Simulation summary

tetragonal GaIrMo (space group I4mm) | r²SCAN | reflectance (λ = 450 nm): 55 % | reflectance (λ = 550 nm): 53 % | reflectance (λ = 633 nm): 58 % | reflectance (λ = 650 nm): 58 %
cubic PdRhMgSb (space group F-43m) | r²SCAN | reflectance (λ = 450 nm): 44 % | reflectance (λ = 550 nm): 38 % | reflectance (λ = 633 nm): 31 % | reflectance (λ = 650 nm): 32 %
tetragonal CuSrS2 (space group P4/nmm) | r²SCAN | reflectance (λ = 450 nm): 13 % | reflectance (λ = 550 nm): 13 % | reflectance (λ = 633 nm): 18 % | reflectance (λ = 650 nm): 19 %
cubic GaCuPdMg (space group F-43m) | r²SCAN | reflectance (λ = 450 nm): 38 % | reflectance (λ = 550 nm): 45 % | reflectance (λ = 633 nm): 91 % | reflectance (λ = 650 nm): 92 %
La3GeC (space group Pmc21) | r²SCAN | reflectance (λ = 450 nm): 45 % | reflectance (λ = 550 nm): 44 % | reflectance (λ = 633 nm): 45 % | reflectance (λ = 650 nm): 46 %
hexagonal PdNi3LaB (space group P6/mmm) | r²SCAN | reflectance (λ = 450 nm): 52 % | reflectance (λ = 550 nm): 58 % | reflectance (λ = 633 nm): 53 % | reflectance (λ = 650 nm): 52 %
Y2Co5B4 (space group Fmmm) | r²SCAN | reflectance (λ = 450 nm): 44 % | reflectance (λ = 550 nm): 49 % | reflectance (λ = 633 nm): 53 % | reflectance (λ = 650 nm): 53 %
monoclinic Al2Pt4Pd3 (space group C2/m) | r²SCAN | reflectance (λ = 450 nm): 59 % | reflectance (λ = 550 nm): 65 % | reflectance (λ = 633 nm): 65 % | reflectance (λ = 650 nm): 65 %
tetragonal AuPdMg2 (space group P4/mmm) | r²SCAN | reflectance (λ = 450 nm): 68 % | reflectance (λ = 550 nm): 74 % | reflectance (λ = 633 nm): 82 % | reflectance (λ = 650 nm): 83 %
tetragonal Co2LaP2 (space group P4/nmm) | r²SCAN | reflectance (λ = 450 nm): 38 % | reflectance (λ = 550 nm): 43 % | reflectance (λ = 633 nm): 47 % | reflectance (λ = 650 nm): 46 %
orthorhombic SnCaSb (space group Cmcm) | r²SCAN+rVV10 | reflectance (λ = 450 nm): 66 % | reflectance (λ = 550 nm): 66 % | reflectance (λ = 633 nm): 67 % | reflectance (λ = 650 nm): 68 %
cubic GaCuHfSc (space group F-43m) | r²SCAN | reflectance (λ = 450 nm): 47 % | reflectance (λ = 550 nm): 48 % | reflectance (λ = 633 nm): 53 % | reflectance (λ = 650 nm): 54 %